Calculated properties

We ran r²SCAN+rVV10 on Mg(ClO$_2$)$_2$ (magnesium chlorite) in P2$_1$/c (remark: without LO-TO splitting) and found that its top zone-centre optical mode is 890 cm^-1. We ran r²SCAN on KIO$_3$ (potassium iodate) in R3 (remark: without LO-TO splitting) and found that its top zone-centre optical mode is 797 cm^-1. When K$_4$Sr$_2$As$_2$O in I4/mmm is calculated with r²SCAN+rVV10 (remark: without LO-TO splitting), the top zone-centre optical mode is 378 cm^-1. We ran r²SCAN+rVV10 on Ba$_3$Zr$_2$Te$_2$S$_5$ in I4/mmm (remark: without LO-TO splitting) and found that its top zone-centre optical mode is 378 cm^-1.